Simulation summary

trigonal Pa2AsON in P3m1, no. 156 by DFT (r2SCAN) -> spin polarisation at Fermi level 68 %